Simulation summary

At the HSE06 (VASP) level, atomic oxygen on the Re monolayer supported on Os/Pt(111) at a strain of +2% shows an adsorption energy ΔE_O at θ = 1/4 ML of -3.69 eV and a change in surface work function upon adsorption of 1/4 ML of 0.17 eV. At the PET-MAD (a learned potential) level, oxygen on a monolayer of Pd on Os on Ru(0001) shows an adsorption energy ΔE_O at θ = 1/4 ML of -1.83 eV, an E_ads(O) from 1/4 to 1/2 ML of -1.05 eV, an O adsorption energy (θ = 1/2 → 1 ML) of 0.215 eV and a perpendicular stretch frequency ν⊥ of O adatoms at 1/4 ML of 460 cm-1. According to LDA (CP2K, on a learned potential's structure), the (11-21) grain boundary of Ru interstitially co-doped with O at site 1 and S at site 2 has a RA of 1.147 fΩ m². At the r²SCAN (CP2K, on a learned potential's structure) level, a (10-15) GB in ruthenium missing its loosely packed atom shows a RA of 0.7674 fΩ m². According to PET-MAD (a learned potential), a Σ11(332) grain boundary in Cu with C in hole 1 and C for its roomy atom and S for its tight atom has a GB segregation energy E_seg per defect of -0.709 eV, a GB energy of -0.369 J/m^2 and a grain boundary excess volume of 1.23 Å. According to PET-MAD (a learned potential, unrelaxed), Ga for Si in the film (site 2, with 6 Ti and 3 Si as neighbours) at a contact of amorphous Ti0.50Si0.50 on Si, sample 6 has an impurity segregation energy from the bulk of 0.207 eV. According to LDA (SIESTA, on a learned potential's structure, single-ζ), Mo Σ3(111) with S_i at GB site 3 has a RA of 1.149 fΩ m². At the r²SCAN (VASP, relaxed) level, an atom of carbon inserted among 1 Ti and 4 Si neighbours in a void of the amorphous Ti0.50Si0.50 contact film on Si (sample no. 11, site no. 3) shows an impurity segregation energy from the bulk of -0.71 eV, a ΔΦBn of 0.0134 eV and a ΔV (doped − undoped) of -0.257 Å^3. According to PET-MAD (a learned potential), thallium diffusing by the O-Si⁴⁺-O route where SiO2 meets the Si(001) substrate (interface model A, around site 5, Si-O-Si bridging angles 131° and 146°) has an energy difference for the hop (final minus initial) of 0.287 eV and an Em of 0.356 eV. According to PET-MAD (a learned potential, unrelaxed), As for Si in the film (site 15, with 7 Ti and 1 Si as neighbours) at a contact of amorphous Ti0.50Si0.50 on Si, wide sample 6 has an impurity segregation energy from the bulk of -0.53 eV. At the HSE06+SOC level, substitutional In on Si site 2 (1 Ti, 3 Ge and 1 Si neighbors) in plane 1 of the amorphous Ti0.33(Si,Ge)0.67/Si0.5Ge0.5 interface (sample 3) shows an impurity segregation energy from the bulk of -1.24 eV and a ΔΦBn of 0.354 eV. At the r²SCAN (CP2K, on a learned potential's structure) level, Si migration along O-Si⁴⁺-O at the Si(110)/SiO2 interface under +3.2% strain (model A, around site 8, Si-O-Si angles 129° and 153°) shows a formation energy with respect to the atom in crystalline silicon of 3.37 eV and an energy difference for the hop (final minus initial) of -0.458 eV. At the PET-MAD (a learned potential) level, a Σ11(332) grain boundary in Mo with C in hole 3 and O for its roomy atom and O for its tight atom shows a GB segregation energy E_seg per defect of -1.94 eV and a grain boundary excess volume of 1.01 Å. According to r2SCAN, arsenic replacing silicon at site 1 (surrounded by 1 Co and 3 Si) in atomic plane 1 of sample 2 of an amorphous Co0.50Si0.50 contact on silicon has a ΔV (doped − undoped) of 4.09 Å^3, a residual energy following removal of the dopant impurity of 0.00060 eV and an absolute residual ΔV after dopant removal of 0.059 Å^3. According to r²SCAN (our DFT code, on VASP's structure), B for Si in plane 3 (site 2, with 4 Si as neighbours) at a contact of amorphous Ti0.50Si0.50 on Si, sample 10 has an impurity segregation energy from the bulk of -0.306 eV and a ΔΦBn of 0.569 eV. At the PET-MAD (a learned potential, unrelaxed) level, substitutional P on Si site 1 of plane 3, with 4 Si nearest neighbors, in sample 22 of an amorphous Ti0.50Si0.50 contact to Si shows an impurity segregation energy from the bulk of -0.215 eV. At the r2SCAN level, the B_Ge defect (layer 1, site 5, nearest neighbors 4 Ti + 2 Ge) in wide sample 9 of the a-Ti0.50(Si,Ge)0.50/Si0.5Ge0.5 contact shows a ΔV (doped − undoped) of -9.40 Å^3, a residual energy following removal of the dopant impurity of 0.00050 eV and an absolute residual ΔV after dopant removal of 0.098 Å^3. According to LDA (SIESTA, on a learned potential's structure, single-ζ), a Σ11(113) Ir grain boundary with Si segregated to interstitial site 1 has a RA of 0.7127 fΩ m². According to PET-MAD (a learned potential, unrelaxed), an atom of phosphorus inserted among 1 Ti, 3 Ge and 2 Si neighbours in a void of the amorphous Ti0.50(Si,Ge)0.50 contact film on Si0.5Ge0.5 (sample no. 19, site no. 1) has an impurity segregation energy from the bulk of 2.17 eV. According to PET-MAD (a learned potential), oxygen adsorbed on a single atomic layer of magnesium on tantalum (110) has an adsorption energy ΔE_O at θ = 1/4 ML of -5.62 eV, an E_ads(O) from 1/4 to 1/2 ML of -6.19 eV, an O adsorption energy (θ = 1/2 → 1 ML) of -4.40 eV and a perpendicular stretch frequency ν⊥ of O adatoms at 1/4 ML of 230 cm-1. According to PET-MAD (a learned potential), a Σ5(210) grain boundary in Cu with its roomy atom taken out and its tight atom taken out, in a 3-fold cell has a GB segregation energy E_seg per defect of -0.977 eV, a GB energy of 1.13 J/m^2 and a grain boundary excess volume of 0.298 Å. According to CCSD(T) at the basis limit, InI insertion into H3Si-SnH3 has an energy barrier of the insertion reaction of 141.67 kJ/mol, an energy change of the reaction of -8.53 kJ/mol and an ET − ES of the attacking species of 289.02 kJ/mol. At the PET-MAD (a learned potential) level, P migration along the O–Si⁴⁺–O path in a-SiO2 containing an oxygen vacancy under +1.0% strain (around site 105, Si–O–Si angles 144° and 167°) shows a formation energy with respect to the atom in crystalline silicon of 4.22 eV and an energy difference for the hop (final minus initial) of -1.04 eV. At the PET-MAD (a learned potential) level, the As jump NH (O site) → Si⁴⁺ → O at SiO2/Si(111) (model D, around site 14, Si-O-Si = 133° and 164°) shows a formation energy with respect to the atom in crystalline silicon of 5.64 eV and an energy difference for the hop (final minus initial) of -0.521 eV. At the PET-MAD (a learned potential) level, the N diffusion step at the interface between Si(001) and SiO2 (model B, +4.0% strain, Si²⁺→B→Si⁴⁺ pathway across site 26, B in place of O, Si-O-Si 153°) shows an energy difference for the hop (final minus initial) of -0.344 eV and an Em of 2.17 eV. At the PET-MAD (a learned potential, grain ang: 16, relaxed ang: 12) level, a (10-11) grain boundary in Ru with C in hole 1 and O in hole 2 shows a GB segregation energy E_seg per defect of -0.725 eV, a GB energy of -1.37 J/m^2 and a grain boundary excess volume of 0.866 Å. According to r2SCAN, sulfur replacing silicon at site 1 (surrounded by 2 Ti and 5 Si) in atomic plane 1 of sample 2 of an amorphous Ti0.62Si0.38 contact on silicon has a ΔV (doped − undoped) of -8.53 Å^3, a residual energy following removal of the dopant impurity of 0.00065 eV and an absolute residual ΔV after dopant removal of 0.23 Å^3. At the PET-MAD (a learned potential) level, Ge hopping along O-Si⁴⁺-O at a Si(110)/SiO2 interface, model D (around 20: Si-O-Si 140° and 144°) at +3.0% strain shows an energy difference for the hop (final minus initial) of -0.921 eV and an Em of 1.38 eV. At the PET-MAD (a learned potential) level, Zn migration along O-Si⁴⁺-O in a-SiO2 under +4.0% strain (model A, around site 80, Si-O-Si angles 138° and 171°) shows a formation energy with respect to the atom in crystalline silicon of 1.93 eV and an energy difference for the hop (final minus initial) of 0.298 eV. At the r²SCAN (our DFT code) level, O2 on a one-atom-thick Zn overlayer on Ru(0001) (strained by -4%, no coadsorbates) shows a barrier to O2 dissociation of 0.12 eV, an energy of dissociative adsorption of O2 of -3.58 eV and a work function prior to adsorption of O2 of 4.61 eV. At the PET-MAD (a learned potential, unrelaxed) level, substitutional Al on Si site 3 of plane 2, with 4 Si nearest neighbors, in sample 4 of an amorphous Ni0.50Si0.50 contact to Si shows an impurity segregation energy from the bulk of 0.158 eV. At the r2SCAN level, substitutional Sb on Si site 3 of plane 5, with 4 Si nearest neighbors, in sample 4 of an amorphous Ni0.50Si0.50 contact to Si shows a ΔV (doped − undoped) of 8.18 Å^3, a residual energy following removal of the dopant impurity of 0.00028 eV and an absolute residual ΔV after dopant removal of 0.033 Å^3.